[rev-vdW-DF2//r2SCAN+rVV10] HfF4(100), ligand transfer F* + Sn(acac)2 → acac* + SnF(acac), which hands acac to a top Hf atom (originally bonded to 6 F), 1.52 nm² cell (remark: not checked against measurements): ΔE_min of the bound states found relative to the separated reactants = -2.64 eV, reaction energy from the most strongly bound state found to the separated products = 1.47 eV
[a collision-limit estimate on ωB97M(2)//PBE0-D3(BJ)] gas-phase reaction Ti(OH)(OMe)3 → Ti(OMe)3 + OH (remark: not checked against measurements): log10 of the upper limit to the high-pressure-limit rate constant (s⁻¹) at 200 °C = -30.3, log10 of the upper limit to the high-pressure-limit rate constant (s⁻¹) at 300 °C = -21.8, log10 of the upper limit to the high-pressure-limit rate constant (s⁻¹) at 400 °C = -15.9
[HSE06] 3C-SiC (space group F-43m), Ag on Si's site, 3C polytype, charge 0, spin 3/2, about Td symmetry, nucleus: Si with 4 C at 1.85 to 1.89 Å, 3.12 Å from the atom with the most spin, mean of 12 alike: Voronoi spin population of the atom = 0.012 electrons, l = 0 projected spin population in the atom's PAW sphere = -0.002 electrons, net p-electron spin within the atom's projector augmented-wave sphere = -0.005 electrons, d-orbital spin population in the atom's PAW sphere = 0.010 electrons
[r2SCAN+rVV10] fluorine-modified α-Al₂O₃(1-102) (6.6 O/nm² of the bare surface replaced, each by 2 F), A = 1.22 nm² per surface cell (remark: a rebuilt layer, which a real surface needn't reach): mean QTAIM (Bader) atomic charge in the starting surface, surface Al subsequently bonded to 2 added F = 2.58 e, mean net atomic charge (Bader) after modification, surface Al with 2 added F neighbors = 2.61 e, mean Al–O back-bond length before modification, for back bonds that stay intact, surface Al bonded to 2 of the added F = 1.898 Å, mean Al–O back-bond length after modification, intact back bonds of surface Al bonded to 2 added F = 1.917 Å
[r2SCAN with half a core hole] amorphous InGaO_x (In/Ga = 1/2), O atom (neighbours Ga at 1.84 Å (which has 4 O), Ga at 1.84 Å (4 O), Ga at 1.89 Å (5 O)), pristine, quenched model 3, 1 eV broadening, energies calibrated against the measured ZnO peak (remark: not checked against measurements; a learned potential made the glass): O K-edge XAS peak cross-section (1st of 2 peaks) = 1.37 Mb, σ_peak (O K-edge, 2nd of 2 peaks) = 0.41 Mb
[binary-encounter-Bethe (BEB) theory on G0W0 levels//ωB97X-D3(BJ)] gaseous Ir(EtCp)(CO)2, name: dicarbonyl(ethylcyclopentadienyl)iridium (remark: not checked against measurements): total electron impact ionisation cross-section at 8 eV = 0.131 Å², total electron impact ionisation cross-section at 10 eV = 0.938 Å², total electron impact ionisation cross-section at 12 eV = 2.42 Å², total electron impact ionisation cross-section at 15 eV = 5.19 Å², total electron impact ionisation cross-section at 20 eV = 11.4 Å², total electron impact ionisation cross-section at 30 eV = 20.7 Å²
[DD-PBE0 + transition-state theory with r2SCAN prefactors] interstitial oxygen in amorphous indium gallium zinc oxide (In:Ga:Zn = 3:1:1), per-site values, averaged (remark: a learned potential made the glass; not checked against measurements; it may sooner change its charge at most sites; a lower hop is often missed): log10(rate/s⁻¹) of the lowest-barrier onward hop of the spare oxide ion, q = -2, T = 100 °C = 0.7, log10(rate/s⁻¹) of the lowest-barrier onward hop of the spare oxide ion, q = -2, T = 250 °C = 4.2, log10(rate/s⁻¹) of the lowest-barrier onward hop of the spare oxide ion, q = -2, T = 400 °C = 6.2
[rev-vdW-DF2] H substituting for one Co atom at a depth of 3.0 Å in Co/Si-terminated CoSi(100), H off-centre in the vacancy, vacancy formation energy included (remark: this method missed its lab check on pure metals): energy of segregation from the corresponding site 4.3 Å deep to this site (negative if favorable) = -0.14 eV
[r2SCAN with HSE06 band edges + a hydrogenic model with r2SCAN's band mass] GaAl3P4 (space group P-43m), Sn on Al's site, an ordered alloy, in the growth that favours it most, with chemical potentials relative to the elements of 0 eV for Sn and -1.39 eV for Al (remark: not checked against measurements): E_f(q = 0, EF = E_VBM) = 1.06 eV
[PBEsol at r2SCAN's lattice] MgO (space group Fm-3m), Sc on Mg's site next to interstitial H, charge 0, C3v symmetry, local vibrational mode: the highest of 2: harmonic vibrational wavenumber = 1902 cm⁻¹
[r2SCAN] C on the Si site at the Σ11 (113)[1-10] symmetric tilt grain boundary in fluorite NiSi₂, solute coverage of one atom per 0.72 nm² (remark: not checked against measurements; the cut leaves faces that lie above the crystal's plain ones): free-surface segregation energy from its most stable form, off the lattice sites beside an empty Si site, in bulk NiSi2 (negative if bound) (solute at its most stable site on either fracture surface) = -1.13 eV
[DD-r2SCAN] monoclinic zirconia (space group No. 14), Zr self-interstitial (Zrᵢ), net magnetization 1 μB (q = +3), 0 μB (q = +2) (remark: the host also self-traps holes; such values missed their lab check): emission FWHM at 0 K for hole capture in charge state +2 = 0.48 eV